Simulation summary

With DFT-r2SCAN, we obtain for the (110) surface of MnRuTe in F-43m an E_vac − EF of 4.36 eV.